First-principles data

## Ba2AgZn3Bi4 (P-4m2, no. 115)
r²SCAN+rVV10 results
mean atoms-in-molecules (AIM) basin volume for Ba: 29.0 Å^3
mean atoms-in-molecules (AIM) basin volume for Ag: 24.0 Å^3
mean atoms-in-molecules (AIM) basin volume for Zn: 19.5 Å^3
mean atoms-in-molecules (AIM) basin volume for Bi: 35.6 Å^3

## CaNpCl6 (R-3, no. 148)
r²SCAN+rVV10 results
site-projected magnetic moment of Np: 2.86 μ_B

## KPa2O5F (P4/mmm)
r²SCAN shifted to the HSE06 gap with spin–orbit coupling results
optical absorption edge at 1 μm⁻¹ (direct transitions only): 5.07 eV
calculated absorption onset relative to the band gap: 0.70 eV
optical absorption edge at 10 μm⁻¹ (direct transitions only): 5.41 eV
direct-transition absorption coefficient α(589 nm): 0.00 per μm
ideal solar conversion efficiency of a 0.5 micron thick PV cell without phonon-assisted absorption: 0.0 %

## Zr3Mo (P4/mmm, no. 123)
r2SCAN results
unscreened Drude plasma energy: 5.57 eV
smallest principal Drude plasma energy ħω_p: 4.44 eV
lowest plasmon energy ħω_pl: 11.96 eV
Q_LSP (−ε′/ε″) at 633 nm: 0.18
opaque-surface solar absorptance α_sol: 37 %
visible light transmittance of a 10 nm film: 25 %